Calculated properties

Formula; Space group; Method; Result
ScAuGa; #189; r2SCAN meta-GGA; "unscreened free-carrier plasma energy ħω_p 3.24 eV; lowest principal unscreened plasma frequency 0.81 eV; energy of the lowest plasmon mode 12.85 eV; fraction of incident sunlight absorbed by an opaque specimen 42 %; luminous transmittance T_lum for a 10 nm thin film 19 %; bandwidth of hyperbolic dispersion 0.45 eV"
CePu3P4; #65; r2SCAN meta-GGA; "μ_0M_s 0.96 T; spin polarization at the Fermi level 89 %"
Mg4VPt5; P4/mmm; r2SCAN meta-GGA; "mean Bader atomic volume of magnesium 5.1 Å3; mean Bader atomic volume of vanadium 9.8 Å3; mean Bader atomic volume of platinum 24.5 Å3"
La3IrIn; #11; r2SCAN meta-GGA; "La 5d contribution to N(E_F) in states per eV per La atom 0.88; La 4f contribution to N(E_F) in states per eV per La atom 0.083; Ir 5d contribution to N(E_F) in states per eV per Ir atom 0.19; In 5s contribution to N(E_F) in states per eV per In atom 0.022; In 5p contribution to N(E_F) in states per eV per In atom 0.43"